Computed values

crystal & symmetry & system & functional & remark & result \\
\hline
2H-phase WSe2 (P63/mmc) with 12.5% substitution of V for W (dopant density 2.0×10²¹ cm⁻³) & - & bulk layered crystal, periodic array of neutral dopants, at the undoped r2SCAN+rVV10 lattice, no spin-orbit coupling & r²SCAN on r²SCAN+rVV10 geometries & not checked against measurements & hole Fermi energy E_v − E_F of the undoped host at equal hole density in the rigid-band approximation 0.456 eV; Fermi-level DOS of the undoped crystal in the rigid-band approximation (RBA) at the same hole density p 1.2e+22 per eV per cm³ \\
cubic yttrium oxide & Ia-3 & O_{i}-O_{i} complex, charge -1, spin 1/2, about C1 symmetry, nucleus: O with 1 O at 1.46 Å and 3 Y at 2.21 to 2.39 Å, part of the defect, 5.63 Å from the atom with the most spin & DD-PBE0 on HSE06 geometries & this charge is never the stable one & isotropic ¹⁷O hyperfine constant A_iso -0.03 MHz; A_dip(¹⁷O) (A∥ = A_iso + 2A_dip) -0.15 MHz; ¹⁷O quadrupole coupling constant -18.4 MHz; net unpaired spin inside the atomic Voronoi polyhedron 0.000 electrons \\
reaction Ru(PhEt)(chd)* + O* → Ru(chd)* + cyclo[C(CH2CH3)(O)CHCHCHCHCH]* on Ru(0001) precovered with 5.0 O per nm² & - & 1.59 nm² cell, PhEt: ethylbenzene, chd: 1,3-cyclohexadiene & r²SCAN+rVV10//rev-vdW-DF2 & the same calculation in rev-vdW-DF2 missed its lab check on clean surfaces' barriers; only an estimate, as no saddle converged & E_a relative to separately adsorbed reactants 2.50 eV \\
organosilicate glass (SiCOH) with one methyl group to each Si (modelled as Si22C22O33H66) & - & reaction Si-CH3 + H2S → Si-SH + CH4 of one molecule with one Si-CH3 bond, at the bond with the lowest transition state found & rev-vdW-DF2 on r²SCAN+rVV10 geometries & barely checked against measurements; the glass is a bond-switching model; probably about 0.2 eV too low, to judge by coupled cluster on molecules & E_TS − E(lowest state of the molecule beside the bond) 2.12 eV \\
a (111) superlattice of perovskite BaTiO3 and BaZrO3 & - & 3 and 1 cation planes in turn, stress-free, space group P1, pseudocubic axes a ≤ b ≤ c, single domain at 0 K and fixed strain & DFT-PBEsol & the same calculation in r2SCAN+rVV10 missed its lab check; functionals give different space groups; the cell is polar, so this may be a frozen ferroelectric's response & orientationally averaged static dielectric constant 119; static dielectric constant along the stacking direction 107; a-axis static dielectric constant 168; total (electronic + ionic) dielectric constant along b 125; static k value in the c direction 64.0 \\
amorphous HfO2 surface with 6.7 OH groups per square nanometer & - & reaction O-H* + HfCp(NMe2)3 → O-Hf(C5H5)(NMe2)2* + HNMe2 (first ligand exchange), 1.19 nm² cell & HSE06-D3(BJ)//r²SCAN+rVV10 & one patch of a glass that a learned potential made & theoretical band gap of the thin slab before the reaction step (surface states included) 5.28 eV; highest occupied orbital energy E_HOMO of the unreacted slab (vacuum level at zero) -6.39 eV; pre-reaction slab LUMO (vs. vacuum) -1.11 eV; theoretical thin-slab E_g including surface states after reaction and desorption of any gaseous byproduct 3.57 eV; highest occupied level of the slab relative to the vacuum level after the reaction and removal of any gaseous product -5.09 eV; E_LUMO of the reacted slab vs. vacuum (any gas-phase product removed) -1.52 eV \\
amorphous ternary oxide containing indium and gallium in a mole ratio of 2 to 1 & - & In atom (bonded to 6 O; to 5 O without the defect; 3.74 Å from the defect) at an O vacancy holding one H (charge -1; as H on metal; the missing O was bonded to 2 In and 2 Ga; nearest metals In at 1.6 Å, In at 2.0 Å, Ga at 2.2 Å, Ga at 3.0 Å and Ga at 3.3 Å) & DFT-r2SCAN & such values missed their lab check, which had only other elements; a learned potential made the glass; it may ionize in a larger cell; metals trap two of the electrons, and in HSE06 such forms are almost never as stable as charge +1; includes a lasting rearrangement of the glass & indium-115 quadrupolar coupling C_Q 155 MHz; EFG tensor asymmetry 0.18 \\
bixbyite In2O3 & Ia-3 & Ga on In's site next to Mo on In's site, charge +3, on the In site with 6 O at 2.13 to 2.23 Å & DFT-r2SCAN & - & mean Bader charge per atom for 2 O atoms lying 2.9 Å from the defect center -1.27 e; atoms-in-molecules (AIM) charge of one oxygen atom 3.5 Å from the defect's center -1.14 e; atoms-in-molecules (AIM) charge of one oxygen atom 3.7 Å from the defect's center -1.26 e; atoms-in-molecules (AIM) charge of one indium atom 3.8 Å from the defect's center 1.94 e; atoms-in-molecules (AIM) charge of one oxygen atom 3.9 Å from the defect's center -1.29 e; atoms-in-molecules (AIM) charge of one oxygen atom 4.1 Å from the defect's center -1.26 e \\
aqueous oxidation of the Si-H bond of Si-H on the dimer of a nine-atom cage cut from Si(100) and capped with H (a cluster model of silicon) by ClO⁻ & - & 3 further explicit waters, etchant at 1 mol/L, multistep oxidation & ωB97M-V/SMD//B3LYP-D4 & this method missed its lab check & ΔG of the reactant complex vs. separated reactants (25 °C) 29.4 kJ/mol; relative Gibbs energy of TS1 (Si-O formation, 25 °C, separated reactants taken as zero) 45.1 kJ/mol; relative Gibbs energy of the intermediate adduct (25 °C, separated reactants taken as zero) 44.7 kJ/mol; ΔG‡_TS2 vs. infinitely separated reactants, H-O formation with Si-H and O-Cl scission, 25 °C 89.5 kJ/mol; Gibbs free energy change from the separated reactants to the product complex at 25 °C -361.5 kJ/mol \\
rutile germanium dioxide & - & H_{i}-As_{Ge} complex, charge +1, spin 1/2, about C1 symmetry, nucleus: O with 2 Ge at 1.86 to 1.93 Å and 1 As at 1.91 Å, 1.91 Å from the atom with the most spin & DFT-HSE06 & this charge is never the stable one & p contribution to the site's PAW-sphere spin magnetisation 0.087 electrons \\
Σ7 (321)[-111] symmetric tilt boundary in fcc Au doped substitutionally with Sn & - & one Sn atom per 0.32 nm² of boundary, pulled along its normal at 0 K with the lateral lattice held, 44-site bicrystal 5.1 Å across at its narrowest with boundaries 12 Å apart & DFT-PBEsol & not checked against measurements; usually a few % past an instability & theoretical strength σ_th (maximum normal stress in tension) 9.8 GPa \\
hexagonal hafnium diboride (HfB2) & P6/mmm & H_{i}, under 1 bar of H2, if no compound forms & RPBE on rescaled r²SCAN geometries & not checked against measurements & common logarithm of the equilibrium H-to-host atom ratio in solid solution at 100 °C -28.9; common logarithm of the equilibrium H-to-host atom ratio in solid solution at 400 °C -17.6; common logarithm of the equilibrium H-to-host atom ratio in solid solution at 800 °C -12.4 \\
clean silver (111) surface & - & ordered monolayer of the thiol C12H23F3S (R-SH → RS* + ½ H2, R = 12,12,12-trifluorododecyl), 4.63 molecules per nm², 1 per cell & rev-vdW-DF2 & without the metal adatoms that real thiolates bind & number of gauche dihedrals in the tail chains 0 per cell; ⟨N_bonds⟩ (molecule–surface) 3 per molecule; mean bond length between adsorbate S and surface Ag 2.64 Å \\
RuHCl(CO)3(ads) → RuCl(CO)3(ads) + H(ads) on RuAl(110) with mixed Al/Ru termination & - & - & harmonic transition-state theory on r²SCAN+rVV10//rev-vdW-DF2 & the same calculation in rev-vdW-DF2 missed its lab check on barriers; the slab's lower magnetic state isn't used & lg(k_fwd/s⁻¹) at 200 °C 12.6; lg(k_fwd/s⁻¹) at 300 °C 12.9; lg(k_fwd/s⁻¹) at 400 °C 13.1; log10(k_rev/s⁻¹) at 300 °C, per site at unit coverages 6.9 \\
protonolysis reaction AlH(CH3)2(g) + HBr(g) → AlH(CH3)Br(g) + CH4(g) & - & - & transition-state theory with Eckart tunneling on PBE0-D3(BJ)//ωB97X-D3(BJ) & the same calculation in ωB97M-V missed its lab check on rates & log10 of the high-pressure-limit rate constant (cm³ molecule⁻¹ s⁻¹) at 100 °C -11.6; log10 of the high-pressure-limit rate constant (cm³ molecule⁻¹ s⁻¹) at 200 °C -11.9; log10 of the high-pressure-limit rate constant (cm³ molecule⁻¹ s⁻¹) at 300 °C -12.0; log10 of the high-pressure-limit rate constant (cm³ molecule⁻¹ s⁻¹) at 400 °C -12.1 \\
AlN(10-10) with 1 ML of NH2 on Al and 1 ML of H on N (1 ML = one per top-layer atom of that element) & - & surface Al atom (bonded to 3 N, and to F of the adsorbate; 1.8 Å below the adsorbate-free surface's top heavy atom) beside reacted WF6 (split into F5H2NW (with NH2 from the slab, on N) and F (on Al)), coverage 1.08 per nm² & PBEsol ΔSCF on r²SCAN+rVV10 geometries & its lab check passed, but had no case like this; its calibration, in a metal, may not carry over; other products may be lower & binding energy E_b of the aluminum 2p3/2 level with respect to the vacuum level of the surface without adsorbates (calibrated to one measured line) 77.52 eV \\
clean (010)-oriented β-Ga2O3 surface & - & etch step SOCl2(g) → Cl (on 2 Ga) + SOCl (on 1 Ga and 1 O) (SOCl2 breaking its S-Cl bond), 1.37 nm² cell & r²SCAN+rVV10 & the surface is metastable, as it has a lower form; charges from the smooth valence density & Bader charge of the reacting Ga atom at the transition state 1.82 e; Bader charge of the reacting O atom at the transition state -1.13 e; Bader charge of the reacting S atom at the transition state 1.72 e; Bader charge of the reacting Cl atom at the transition state -0.39 e \\
Pt grain-boundary diffusion in fcc Ir along the Σ5 (210)[001] symmetric tilt boundary & - & - & RPBE & the same calculation in r2SCAN missed its lab check & Q ∥ [001] (incl. any defect formation) 2.82 eV; Q ∥ [1-20] (incl. any defect formation) 2.95 eV; activation energy difference relative to bulk diffusion, along the easiest direction -1.08 eV; lowest grain-boundary diffusion activation energy relative to bulk, including the segregation energy -1.56 eV \\
Ti(0001)/w-Al0.86Sc0.14N(0001)/Ti(0001) junction in short circuit & - & 8 cation planes thick, ordered alloy with zigzag chains of the rarer cation, hcp Ti strained to fit the film, single domain & LDA on r²SCAN+rVV10 geometries & not checked against measurements; an interface reacted & out-of-plane internal field E_int in the film (positive if parallel to the polarization) 5.5 MV/cm \\
hydroxylated α-cristobalite SiO2(101) (single silanols, 4.9 OH/nm²) & - & band of the C-H stretch of CH2 bonded to C and N (mixed with the antisymmetric C-H stretch of CH2 bonded to two C; the highest in wavenumber of 3 such; one mode per cell) at the reacting site after the step O-H* + SiMe3(NC4H8) → O-SiMe2(NC4H8)* + CH4, 1.6 nm² cell & DFT-PBEsol & not checked against measurements; the product may have lower forms; rough, from few k-points & infrared intensity per cell, sum of the two in-plane polarizations 2.4 km/mol \\
MoO2Cl2* → MoO2Cl* + Cl* on O-precovered, Si-terminated Mo3Si(110) (11.8 O/nm²) & - & 1.35 nm² cell & harmonic transition-state theory on rev-vdW-DF2 & this method missed its lab check on clean surfaces' barriers; the layer has a lower arrangement that the search missed; the surface itself rearranges; the layer rearranges into a higher form than its reference, and a lower one may exist; any barrier to entering the layer is left out & base-10 logarithm of the reaction probability per incident gas molecule at 300 °C, if not blocked by the layer -0.5 \\
beta-Si3N4 (0001) (clean surface) & - & C atom (in C8H12Pt; bonded to H, 2 C and Pt) of reacted Pt(MeCp)Me3 (split into C9H15Pt (on N and Si) and H (on N)), coverage 0.67 per nm² & r²SCAN ΔSCF on r²SCAN+rVV10 geometries & not checked against measurements; the surface is metastable, as it has a lower form; other products may be lower; less sure, as electrons probably drifted into a level that the hole pulls down & core-level C 1s binding-energy shift (relative to C bonded to H, 2 C and Pt in gaseous Pt(MeCp)Me3, a mean over 2 such atoms) 0.98 eV; final-state (screening) part of the C 1s shift (relative to C bonded to H, 2 C and Pt in gaseous Pt(MeCp)Me3, a mean over 2 such atoms) -1.26 eV \\
otherwise H-terminated Si(001)-2×1 & - & band of the antisymmetric deformation of CH3 bonded to Ge (2 modes per cell) at the reacting site after the step SiH3CH3(g) → SiH3* + CH3* (at the two atoms of one dimer (bare Ge and bare Ge)), 2.4 nm² cell & rev-vdW-DF2 & not checked against measurements; the product may have lower forms & integrated IR absorption intensity per cell, polarised along the surface normal 0.8 km/mol \\
amorphous In-Ga-Zn oxide (In:Ga:Zn = 2:3:1) & - & O vacancy with one H 3.3 Å away (charge 0; as H on metal; the missing O was bonded to 2 In, 1 Ga and 1 Zn; the metals nearest to the vacant site are In at 1.9 Å, In at 2.0 Å, In at 2.6 Å, In at 2.8 Å and Ga at 3.4 Å) & DFT-HSE06 & not checked against measurements; a learned potential made the glass & energy of charge state q minus the mean energy of states q−1 and q+1 (q is never stable when positive) 1.47 eV \\
interstitial H near the interface of Al2O3 on cation-terminated In0.5Ga0.5As(001) & - & 7.3 Å into the In0.5Ga0.5As from interface 1, the upper cation-terminated (001) face of In0.5Ga0.5As against Al2O3, bonded to 1 As at charge +1, bonded to 1 Ga at charge -1 & TASK & one site in one model; the same calculation in HSE06 missed its lab check & defect transition level (+1/-1) above E_V of In0.5Ga0.5As 0.64 eV \\
cubic boron arsenide & - & Mn hopping between interstitial positions, path: the lowest for long-range travel, charge +1 & DFT-r2SCAN & not checked against measurements & energy barrier to migration with the cell volume changed hydrostatically by -1.5% 1.633 eV; energy barrier to migration with the cell volume changed hydrostatically by +1.5% 1.481 eV; minimum hopping barrier among orientations at ε_biaxial = -2% in the (001) plane 1.713 eV; minimum hopping barrier among orientations at ε_biaxial = +2% in the (001) plane 1.402 eV; migration energy at -1% strain under uniaxial stress along [110], most favorable orientation 1.525 eV; migration energy at +1% strain under uniaxial stress along [110], most favorable orientation 1.444 eV \\
Mo & Im-3m & kink in the step along [1-11] on the (110) surface, unreconstructed, from the vicinal (17 14 -5) and (15 10 -3) surfaces with kinks 11.7 and 9.9 Å apart and terraces 9.1 and 8.7 Å wide, mean of its two sorts of kink & r²SCAN+rVV10 on rescaled PBEsol geometries & this method missed its lab check & estimated mean separation of thermally excited kinks (25 °C, independent-kink approximation) 51000 nm; estimated mean separation of thermally excited kinks (200 °C, independent-kink approximation) 440 nm \\
HfZrO4 & Pc & C on O's site next to Ga on Hf's site, polar orthorhombic phase, Hf and Zr in alternate (001) planes, charge 0, spin 1/2, on the O site with 2 Hf and 1 Zr at a mean 2.11 Å, about C1 symmetry, nucleus: Zr with 7 O at 2.08 to 2.24 Å, 3.1 Å from the atom with the most spin & DFT-HSE06 & this charge is never the stable one; the isotropic part is numerically unsure by about 3 MHz; the isotropic part lacks core polarization & A(⁹¹Zr) principal value (smallest in magnitude) -13.1 MHz; ⁹¹Zr hyperfine interaction tensor eigenvalue of second-largest magnitude -13.5 MHz; ⁹¹Zr principal hyperfine coupling constant of largest magnitude -18.6 MHz \\
hydroxylated rutile SnO2(110) with 4.7 terminal and 4.7 bridging OH per nm² & - & C atom (in C2H5Zn; bonded to 2 H, C and Zn) of the adsorbed product of the step O-H* + ZnEt2 → O-ZnEt* + C2H6, coverage 0.78 per nm² & r²SCAN ΔSCF on r²SCAN+rVV10 geometries & not checked against measurements; the product may have lower forms & carbon 1s core-level binding energy shift relative to C with 2 H, C and Zn neighbours in gaseous diethylzinc -0.66 eV; initial-state part of the C 1s binding-energy shift relative to C bonded to 2 H, C and Zn in gaseous diethylzinc 0.44 eV; final-state (screening) part of the C 1s shift (relative to C bonded to 2 H, C and Zn in gaseous ZnEt2) -1.10 eV \\
wurtzite Al0.75Sc0.25N with Hf on 6.25% of the cation sites and compensating vacancies on 2.08% of the cation sites & - & (0001) film at -3% biaxial strain, one quasi-random Al32Sc12Hf3N48 cell, uniform polarization reversal through the layered hexagonal structure & DFT-PBEsol & not checked against measurements & switching barrier E_b 344.1 meV per formula unit; total energy change on polarization reversal with the dopant configuration frozen 9.0 meV per formula unit; ½ΔP on switching, c-axis component 118.7 μC cm⁻² \\
surface reaction HI(a) → H(a) + I(a) over Al-terminated Al3Ti(110) precovered by I at 6.4 per nm² & - & 1.4 nm² cell & rev-vdW-DF2 & this method missed its lab check on clean surfaces' barriers; the layer has a lower arrangement that the search missed & activation energy from the adsorbed reactant 0.64 eV; E_TS − E(gas-phase reactant) 0.36 eV; ΔE_a,app (covered − clean), with gas-phase reference states 0.68 eV \\
gaseous W(CH3O)3F3 & - & - & ωB97X-D3(BJ) & - & molecular dipole moment 3.92 D \\